First-principles data

Within DFT (r2SCAN), the (01-12) surface of Li3GdAs2 in P-3m1 is found to have a surface energy σ of 0.76 J/m^2. Within DFT (r2SCAN), a (102) slab of MnFeAl intermetallic in P4/nmm is found to have a surface energy σ of 1.83 J/m^2. A (111) slab of titanium vanadium oxide Ti2VO4 in Fdd2 was studied in r²SCAN+U, where its surface energy σ equals 1.55 J/m^2. A (111) slab of SrMg6Al2 intermetallic in P4/mmm was studied in r²SCAN+rVV10, where its surface energy σ equals 0.90 J/m^2. Within DFT (r2SCAN), a (001) slab of calcium rhodium germanide CaRh2Ge2 in I4/mmm is found to have a surface energy σ of 1.05 J/m^2. A (100) slab of LiPd6Pb intermetallic in Fm-3m was studied in DFT (r2SCAN), where its surface energy σ equals 1.30 J/m^2. The (312) surface of Ta7Nb8C16Bi in P-1 was studied in DFT (r2SCAN), where its surface energy σ equals 1.34 J/m^2. Within DFT (r2SCAN), a (100) slab of potassium lanthanum silver sulfide KLa20Ag3S32 in I-4 is found to have a surface energy σ of 0.60 J/m^2. A (110) slab of tantalum zinc boride Ta4ZnB in P4/mcc was studied in DFT-PBEsol, where its surface energy σ equals 2.91 J/m^2. A (10-13) slab of CaPd5 intermetallic in P6/mmm was studied in DFT (r2SCAN), where its surface energy σ equals 1.49 J/m^2. Within DFT (r2SCAN), a (112) slab of tantalum germanide Ta5Ge3 in I4/mcm is found to have a surface energy σ of 1.96 J/m^2. A (105) slab of magnesium beryllium tin telluride Mg8Be7SnTe16 in I-4 was studied in DFT (r2SCAN) (remark: may be polar), where its surface energy σ equals 0.46 J/m^2. Within DFT (r2SCAN), a (105) slab of yttrium manganese silicide YMn2Si2 in I4/mmm is found to have a surface energy σ of 1.76 J/m^2. Within r²SCAN+rVV10, a (103) slab of zirconium titanium nitride Zr2TiN3 in Immm is found to have a surface energy σ of 1.79 J/m^2. Within DFT (r2SCAN), a (11-20) slab of scandium platinum boride ScPt2B in P6_222 is found to have a surface energy σ of 1.87 J/m^2. Within r²SCAN+rVV10, a (10-1) slab of ruthenium indium aluminum antimonide RuIn3Al8Sb12 in P1 (remark: may be polar) is found to have a surface energy σ of 0.77 J/m^2. Within DFT (r2SCAN), the (201) surface of Ca2MnGe2O7 in P-421m is found to have a surface energy σ of 0.89 J/m^2. A (100) slab of calcium nickel copper carbide Ca4Ni2CuC5 in C2/m (NSP calculation) was studied in DFT (r2SCAN), where its surface energy σ equals 1.03 J/m^2. The (10-14) surface of CsSbTe2 in R-3m was studied in r²SCAN+rVV10, where its surface energy σ equals 0.23 J/m^2. Within r²SCAN+rVV10, a (100) slab of barium arsenide Ba3As4 in Fdd2 is found to have a surface energy σ of 0.56 J/m^2. Within RPBE, a (311) slab of Er2Pd5Au5 intermetallic in C2/m is found to have a surface energy σ of 0.84 J/m^2. Within DFT (r2SCAN), a (01-12) slab of Ca2Zn7 intermetallic in R-3m is found to have a surface energy σ of 0.95 J/m^2. A (111) slab of lutetium copper oxide LuCuO3 in Pnma was studied in DFT (r2SCAN) (remark: may be polar), where its surface energy σ equals 1.52 J/m^2. Within DFT (r2SCAN), Ta3AsTe3 (20-21) in P6_3/m is found to have a surface energy σ of 0.79 J/m^2. Within DFT (r2SCAN), a (001) slab of strontium thulium sulfide SrTm2S4 in Pnma is found to have a surface energy σ of 0.73 J/m^2. The (11-20) surface of SiTe in R3m was studied in DFT (r2SCAN), where its surface energy σ equals 0.31 J/m^2. A (301) slab of thorium sulfide Th2S3 in Pnma was studied in DFT (r2SCAN), where its surface energy σ equals 0.90 J/m^2. Within DFT (r2SCAN), BaWO4-II (010) is found to have a surface energy σ of 0.57 J/m^2. A (11-22) slab of zirconium osmium silicide ZrOsSi in P-62m was studied in DFT (r2SCAN), where its surface energy σ equals 2.50 J/m^2. The (010) surface of Sc3SbTe2 in Cmcm was studied in r²SCAN+rVV10, where its surface energy σ equals 0.92 J/m^2. Within r²SCAN+D4, the (001) surface of Ta2NbSe2S4 in Cm is found to have a surface energy σ of 0.14 J/m^2. Within DFT (r2SCAN), a (010) slab of cobalt lead silicide Co3Pb5Si in C2/m is found to have a surface energy σ of 0.59 J/m^2.